Computed values

Co4Ni, (110) slab, roughly 8 Å in thickness, a {210} face of the cubic parent, outermost cobalt substituted with ruthenium
functional: r2SCAN
work function: 4.25 eV

tantalum arsenide (TaAs) (#194), (11-20) surface, 10.0 Å slab
functional: HSE06
work function: 4.40 eV

EuIrSn2(001) surface (#63), 15.0 Å slab
functional: HSE06
work function: 4.01 eV

IrRh2(001) surface (#141), 11.4 Å slab
functional: optB88-vdW
work function: 5.27 eV